{"formula": "tetragonal NbTiY2Ge2", "sg": "P-4m2", "case": "neutral Y vacancy (VY), 24-site supercell, all Δμ = 0 relative to the elemental phases", "xc": "LDA", "remark": "doubtful: it includes the strain energy of another functional's geometry", "E_form [eV]": 3.77}
{"formula": "tetragonal Ga4PtIr3", "sg": "P4/mmm", "case": "Ge incorporated on the Ga sublattice (GeGa) (14-fold site), 1-in-16 replacement", "xc": "GGA-PBEsol", "substitutional energy [eV]": 0.67}
{"formula": "cubic AuBa2P (110)", "sg": "Fm-3m", "case": "13.8 Å thick layer", "xc": "PET-MAD-S 1.6+D3(BJ) (machine-learned potential)", "surface energy σ [J m⁻²]": 0.72}
{"formula": "tetragonal Ag2NaCl3 (100)", "sg": "I4/mmm", "case": "3.9 Å thick layer", "xc": "r²SCAN", "electron affinity (EA) [eV]": 3.38}
{"formula": "monoclinic Sn3InLa3 (001)", "sg": "C2/m", "case": "14.7 Å thick layer", "xc": "r²SCAN", "electron work function [eV]": 2.97}
{"formula": "Ta3WMo2", "sg": "P4/mmm", "case": "(101) surface, 9.1 Å film", "xc": "r²SCAN+SOC", "electron work function [eV]": 3.82}
{"formula": "tetragonal GaPd2Mn", "sg": "I4/mmm", "xc": "GGA-PBEsol", "longitudinal wave speed cL in a polycrystal [km s⁻¹]": 5.005, "shear sound speed (polycrystalline) [km s⁻¹]": 2.453, "Debye temperature ΘD from the average sound velocity [K]": 339.9}
{"formula": "ZnCdTaN3", "sg": "C2/m", "xc": "GGA-PBEsol", "ε∞ (isotropic average)": 11.36, "zero-frequency electronic refractive index (directional average)": 3.371}
{"formula": "trigonal Sn3Ge7Si2", "sg": "P3m1", "case": "Al incorporated on the Sn sublattice (AlSn) (next to 1 Ge and 3 Sn), 1-in-9 replacement", "xc": "HSE", "remark": "doubtful", "DOS within ~0.4 eV of EF [states/eV per atom]": 0.058}
{"formula": "YInGaN3", "case": "(100) film, about 11 Å thick (on the ordered crystal's own axes)", "xc": "HISS", "calculated smallest direct gap [eV]": 3.117}
{"formula": "K2BeO2", "sg": "P21/c", "case": "(010) surface, 5.7 Å film", "xc": "HLE16", "ionization energy [eV]": 3.38}
{"formula": "orthorhombic Ag2CaBaSeTeF2", "sg": "Imm2", "xc": "r²SCAN", "remark": "doubtful", "harmonic mean of the directional hole effective masses [m_e]": 0.554}
{"formula": "Sr4PbSe5", "sg": "I4/m", "case": "(100) surface, 9.8 Å film", "xc": "PBEsol+D3", "ionization energy [eV]": 4.13}
{"formula": "orthorhombic AgCsSe4", "sg": "P212121", "case": "neutral Se vacancy (VSe) (next to 1 Ag and 1 Se), 24-site supercell", "xc": "r²SCAN", "average outward breathing displacement of the defect's nearest neighbours [Å]": 0.377, "max. displacement of host atoms [Å]": 0.767}
{"formula": "Sr2Zn4Ga3Ge", "sg": "C222", "case": "neutral Zn vacancy (site 2 of 3), 30-atom cell", "xc": "r²SCAN", "DOS within ~0.4 eV of EF [states/eV per atom]": 0.372}
{"formula": "trigonal CoIrSrO6", "sg": "P312", "xc": "GGA-PBEsol", "remark": "without LO-TO splitting", "highest-frequency Γ mode without LO–TO splitting [1/cm]": 712}